First-principles data

crystal; symmetry; system; theory; remark; result
Sc5Ir3; P-1; Hf substituting for Sc (site 2 of 3), 1 in 20; MS-B86bl; -; density of states N(E) averaged over approximately E_F ± 0.4 eV 0.714 states/eV per atom
Sr₇Bi₃O₂; I4/mmm, no. 139; point defect Ba_Sr (site 3 of 3), 1 of 14 replaced; DFT-r2SCAN; -; density of states N(E) averaged over approximately E_F ± 0.4 eV 0.418 states/eV per atom
NbMo3S7Se; Pm; -; GFN1-xTB (tight binding); doubtful: it relaxed to a cell whose proportions differ from the given one's by over 8%; density of states N(E) averaged over approximately E_F ± 0.4 eV 0.400 states/eV per atom
LaRh₂Zn₃; P6/mmm, no. 191; point defect Pt_Rh, 1 of 12 replaced; DFT-PBEsol; -; density of states N(E) averaged over approximately E_F ± 0.4 eV 0.528 states/eV per atom
Ti2CrCN2; Immm; neutral N interstitial, 30-atom cell; MVS; -; "density of states N(E) averaged over approximately E_F ± 0.4 eV 0.261 states/eV per atom; spin polarization around the Fermi energy -13.28 %; net μ_spin per cell 11.23 Bohr magnetons; highest spin magnetic moment among all atomic sites 2.532 Bohr magnetons"
Pd₈BiP₃; Cm, no. 8; -; DFT-PBEsol; -; density of states N(E) averaged over approximately E_F ± 0.4 eV 0.352 states/eV per atom
Ta₂AlC; R3m, no. 160; neutral point defect V_C, supercell of 28 atoms; mBEEF; -; density of states N(E) averaged over approximately E_F ± 0.4 eV 0.335 states/eV per atom
Mn₂Fe₄GeGa; Amm2, no. 38; -; DFT-r2SCAN; -; "density of states N(E) averaged over approximately E_F ± 0.4 eV 0.738 states/eV per atom; spin polarization around the Fermi energy -23.91 %; highest spin magnetic moment among all atomic sites 2.869 Bohr magnetons"
YPdZn4; F-43m; Hf substituting for Y, 1 in 4; DFT-r2SCAN; doubtful: the cells may differ in a second way, such as a distortion that only some of them made, so their differences needn't come from the stated change; density of states N(E) averaged over approximately E_F ± 0.4 eV 0.537 states/eV per atom
Ga₄AlAsSb₄; R3m, no. 160; point defect Pb_Al, 1 of 4 replaced; BEEF-vdW; -; density of states N(E) averaged over approximately E_F ± 0.4 eV 0.105 states/eV per atom
InCu₅; Pm, no. 6; -; WC; -; density of states N(E) averaged over approximately E_F ± 0.4 eV 0.306 states/eV per atom
SrAg₂BiF₈; P1̄, no. 2; neutral point defect Agᵢ, supercell of 36 atoms; OFR2; doubtful: the average over energy may be far from the value at the Fermi level itself, and can even change the other way; density of states N(E) averaged over approximately E_F ± 0.4 eV 0.556 states/eV per atom
BaGd₂CoO₅; Immm, no. 71; point defect Ni_Co, 1 of 4 replaced; DFT-r2SCAN; -; "density of states N(E) averaged over approximately E_F ± 0.4 eV 0.043 states/eV per atom; spin polarization around the Fermi energy -52.54 %; net μ_spin per cell 67 Bohr magnetons; highest spin magnetic moment among all atomic sites 6.919 Bohr magnetons"
Heusler NbRu₂Al; -; point defect Bi_Nb, 25% Bi-doped; DFT-HSE06; -; density of states N(E) averaged over approximately E_F ± 0.4 eV 0.045 states/eV per atom
HfZrCS; P6̄m2, no. 187; point defect Se_S (next to 6 Hf), 1 of 8 replaced; r2SCAN+D3(BJ); -; density of states N(E) averaged over approximately E_F ± 0.4 eV 0.208 states/eV per atom
MnRh₆Cd₃In₂; Cmmm, no. 65; -; DFT-r2SCAN; -; "density of states N(E) averaged over approximately E_F ± 0.4 eV 0.554 states/eV per atom; spin polarization around the Fermi energy 12.02 %; highest spin magnetic moment among all atomic sites 4.108 Bohr magnetons; mixing energy relative to MnRh₆In₅ and MnRh₆Cd₅ in the Cmmm structure -20.86 meV/atom"
CrWN₂; Cm, no. 8; -; DFT-HSE06; -; "density of states N(E) averaged over approximately E_F ± 0.4 eV 0.214 states/eV per atom; highest spin magnetic moment among all atomic sites 2.928 Bohr magnetons"
SrCu2SnSb2; P-3m1; neutral Cu vacancy, 24-atom cell; r2SCAN+SOC; -; density of states N(E) averaged over approximately E_F ± 0.4 eV 0.228 states/eV per atom
Hf3Ti3Al2; Pmmm; Ge substituting for Al, 1 in 8; DFT-r2SCAN; -; density of states N(E) averaged over approximately E_F ± 0.4 eV 0.960 states/eV per atom
CsYbCoS₃; Cmcm, no. 63; neutral point defect Ybᵢ, supercell of 36 atoms; EV93; "doubtful; 4f moments left out"; "density of states N(E) averaged over approximately E_F ± 0.4 eV 0.445 states/eV per atom; spin polarization around the Fermi energy -22.07 %; net μ_spin per cell 11.93 Bohr magnetons; highest spin magnetic moment among all atomic sites 2.347 Bohr magnetons"
PtNi2; C2/m; -; DFT-r2SCAN; -; "density of states N(E) averaged over approximately E_F ± 0.4 eV 1.095 states/eV per atom; spin polarization around the Fermi energy -69.81 %; highest spin magnetic moment among all atomic sites 0.912 Bohr magnetons"
Sc3Mn2IrGe3; Amm2; -; vdW-DF-cx; -; "density of states N(E) averaged over approximately E_F ± 0.4 eV 0.697 states/eV per atom; spin polarization around the Fermi energy -27.16 %; highest spin magnetic moment among all atomic sites 3.014 Bohr magnetons"
Pd₇Ag; Fm3̄m, no. 225; neutral point defect V_Pd (next to 2 Ag and 10 Pd), supercell of 32 atoms; mBEEF; -; density of states N(E) averaged over approximately E_F ± 0.4 eV 1.290 states/eV per atom
Nb₃Si₂; P4/mbm, no. 127; -; DFT-HSE06; -; density of states N(E) averaged over approximately E_F ± 0.4 eV 0.447 states/eV per atom